## Cu3AlS4 in I-42m
DFT-r2SCAN results
V/N: 17.9 Å3/atom

## orthorhombic NbBa2O3N in Pnma
DFT-r2SCAN results
V/N: 18.7 Å3/atom

## Ni2V8O15 in C2/c
DFT-r2SCAN results
V/N: 9.8 Å3/atom

## AcNiGa3 in I4mm
DFT-r2SCAN results
V/N: 19.8 Å3/atom

## rhombohedral InKO2 in R-3m
r²SCAN+rVV10 results
V/N: 14.3 Å3/atom

## TlBi2F7 in P21/c
DFT-r2SCAN results
V/N: 16.6 Å3/atom

## tetragonal AlTh3C3 in P4/mmm
DFT-r2SCAN results
V/N: 19.0 Å3/atom

## Sr4Pd3Ge in Pmm2
DFT-r2SCAN results
V/N: 28.4 Å3/atom